DFT results

With SCAN+rVV10, we obtain for trigonal InGa3P3Sb [P3m1, No. 156] (remark: doubtful: it includes the strain energy of another functional's geometry) a formation energy of -0.26 eV atom⁻¹.

Calculations on trigonal Cd2HgSTe2 [P3m1, No. 156] with PET-OMat-S (machine-learned potential) yield a formation energy of -0.38 eV atom⁻¹.

With PET-OMAD-S (machine-learned potential), we obtain for orthorhombic TiWGe4 [F222, No. 22] a formation energy of -0.25 eV atom⁻¹.

With HSE06, we obtain for orthorhombic MgTiCu4 [Cmmm, No. 65] a formation energy of -0.07 eV atom⁻¹.

With r2SCAN, we obtain for monoclinic K3RbAg2Sb2 [Pm, No. 6] a formation energy of -0.50 eV atom⁻¹.

Calculations on tetragonal LaCu2Ga2 [I4/mmm, No. 139] with r2SCAN yield a formation energy of -0.48 eV atom⁻¹.

Calculations on tetragonal BaZnAg2Ga [I4mm, No. 107] with PET-OMAD-S (machine-learned potential) yield a formation energy of -0.25 eV atom⁻¹.

With SCAN, we obtain for MgZnSeTe [Cc] (remark: doubtful: it includes the strain energy of another functional's geometry) a formation energy of -0.90 eV atom⁻¹.

With PBEsol, we obtain for trigonal SrMg2PAs [P3m1, No. 156] a formation energy of -0.96 eV atom⁻¹.

Calculations on Rh2CdZn3 [Cmmm] with r2SCAN+D3(BJ) yield a formation energy of -0.33 eV atom⁻¹.

With HSE06, we obtain for rhombohedral PbB2GeO6 [R-3, No. 148] a formation energy of -2.00 eV atom⁻¹.

With MS0, we obtain for BSiAsN4 [R3] a formation energy of -0.47 eV atom⁻¹.